Calculated properties

Compound	System	Functional	Remark	D_H/D_D at 100 °C	D_H/D_D at 200 °C	D_H/D_D at 300 °C
hydrogen interstitial (H_i) in a-InGaZnO4 quenched at a rate of 270 K/ps	model 1 (168 atoms/cell)	r2SCAN + transition-state theory	a learned potential made the glass; not checked against measurements	2.7	2.0	1.8